{"formula": "RuAl(110) (clean surface)", "case": "surface Ru atom (bonded to H, 6 Al and 4 Ru, and to Ge of the adsorbate; 0.1 Å above the adsorbate-free surface's top heavy atom; one of 2 alike) beside reacted GeH4 (split into GeH2 (on Ru) and 2 × H (on Ru)), adsorbed at a surface density of 1.00 × 10¹⁴ per cm²", "xc": "RPBE ΔSCF on r2SCAN+rVV10 geometries", "remark": "its lab check passed, but had no case like this; its calibration, in a metal, may not carry over; other products may be lower", "core-level Ru 3d5/2 binding energy (from the Fermi level, calibrated to one measured line) [eV]": 278.92}
{"formula": "Ru(0001)-p(2×2)-O (θ = 1/4, hcp sites)", "case": "surface Ru atom (bonded to H and 9 Ru; 1.2 Å below the adsorbate-free surface's top heavy atom) beside intact adsorbed GaMe3, adsorbed at a surface density of 0.99 × 10¹⁴ per cm²", "xc": "PBEsol ΔSCF on r2SCAN+rVV10 geometries", "remark": "its lab check passed, but had no case like this; at best metastable, as a reacted form is lower", "core-level Ru 3d5/2 binding energy (from the Fermi level, calibrated to one measured line) [eV]": 279.64, "core-level Ru 3d5/2 binding-energy shift (relative to the substrate's own line) [eV]": -0.35}